Simulation summary

formula, space group, system, theory, "near-Fermi-level density of states (DOS, window half-width ≈ 0.2 eV) [states/eV per atom]"
orthorhombic Sc3Se2S, Immm, "(100) slab, film thickness 7.5 Å", r²SCAN+SOC, 0.619